Computed values

DFT-r2SCAN gives 6H-SiC(000$\bar{1}$) covered by V an interface energy of 0.70 J/m².

r2SCAN+rVV10 gives F$\bar{4}$3m YNiSb(110) with an I4/mcm Ta$_5$Si$_3$(110) overlayer (remark: this method failed a lab check: work of separation) a work of separation of 2.99 J/m².